MgAg₂GeTe₄ [No. 82], temperature: 900, bands: hse06, carriers: holes, doping: 19 | AMSET without the carriers' screening of phonons (r²SCAN's bands fitted to HSE06's, with spin-orbit coupling) | AMSET hole drift mobility at T = 900 K 26 cm²/(V s) | AMSET hole mobility along the second-best axis at 900 K 25 cm²/(V s) | Fröhlich scattering fraction for holes in the impurity-free crystal at 900 K 87 % | intrinsic hole–polar-phonon scattering rate at 900 K 84.4 per ps | AMSET-calculated mobility at 900 K for a hole concentration of 10¹⁹ cm⁻³ 22 cm²/(V s) | AMSET-predicted p-type electrical conductivity at a carrier density of 10¹⁹ cm⁻³ and T = 900 K 35 S/cm
LiMgSb [P4/nmm], temperature: 900, bands: hse06, carriers: holes, doping: 19 | AMSET without the carriers' screening of phonons (r²SCAN's bands fitted to HSE06's, with spin-orbit coupling) | AMSET hole drift mobility at T = 900 K 6 cm²/(V s) | AMSET hole mobility along the second-best axis at 900 K 7 cm²/(V s) | Fröhlich scattering fraction for holes in the impurity-free crystal at 900 K 93 % | intrinsic hole–polar-phonon scattering rate at 900 K 557.6 per ps | AMSET-calculated mobility at 900 K for a hole concentration of 10¹⁹ cm⁻³ 6 cm²/(V s) | AMSET-predicted p-type electrical conductivity at a carrier density of 10¹⁹ cm⁻³ and T = 900 K 9 S/cm
AgIn(SeO4)2 [C2/m] | AMSET without the carriers' screening of phonons (r²SCAN's bands fitted to HSE06's, with spin-orbit coupling) | AMSET hole drift mobility at T = 900 K 0.0 cm²/(V s) | p-type PF_max (AMSET, 900 K) 0.2 μW/(cm K²) | AMSET thermopower at 900 K for 10¹⁹ cm⁻³ hole doping 611 uV/K | peak p-type ZT at 900 K with an assumed lattice thermal conductivity 0.02 | AMSET hole mobility along the second-best axis at 900 K 0.0 cm²/(V s) | intrinsic hole–polar-phonon scattering rate at 900 K 3307.4 per ps
Na3HTe [Pnma] | AMSET without the carriers' screening of phonons (r²SCAN's bands fitted to HSE06's, with spin-orbit coupling) | AMSET hole drift mobility at T = 900 K 0.0 cm²/(V s) | p-type PF_max (AMSET, 900 K) 1.2 μW/(cm K²) | AMSET thermopower at 900 K for 10¹⁹ cm⁻³ hole doping 579 uV/K | peak p-type ZT at 900 K with an assumed lattice thermal conductivity 0.10 | AMSET hole mobility along the second-best axis at 900 K 0.0 cm²/(V s) | intrinsic hole–polar-phonon scattering rate at 900 K 1481.9 per ps
Pt₃SeS₂ [No. 131], temperature: 900, bands: hse06, carriers: holes, doping: 19 | AMSET without the carriers' screening of phonons (r²SCAN's bands fitted to HSE06's, with spin-orbit coupling) | AMSET hole drift mobility at T = 900 K 32 cm²/(V s) | AMSET hole mobility along the second-best axis at 900 K 39 cm²/(V s) | Fröhlich scattering fraction for holes in the impurity-free crystal at 900 K 81 % | intrinsic hole–polar-phonon scattering rate at 900 K 45.3 per ps | AMSET-calculated mobility at 900 K for a hole concentration of 10¹⁹ cm⁻³ 25 cm²/(V s) | AMSET-predicted p-type electrical conductivity at a carrier density of 10¹⁹ cm⁻³ and T = 900 K 39 S/cm
K3OI [Pm-3m], temperature: 900, bands: hse06, carriers: holes, doping: 19 | AMSET without the carriers' screening of phonons (r²SCAN's bands fitted to HSE06's, with spin-orbit coupling) | AMSET hole drift mobility at T = 900 K 0.0 cm²/(V s) | AMSET hole mobility along the second-best axis at 900 K 0.0 cm²/(V s) | Fröhlich scattering fraction for holes in the impurity-free crystal at 900 K 97 % | intrinsic hole–polar-phonon scattering rate at 900 K 2381.7 per ps | AMSET-calculated mobility at 900 K for a hole concentration of 10¹⁹ cm⁻³ 0.0 cm²/(V s) | AMSET-predicted p-type electrical conductivity at a carrier density of 10¹⁹ cm⁻³ and T = 900 K 0.00 S/cm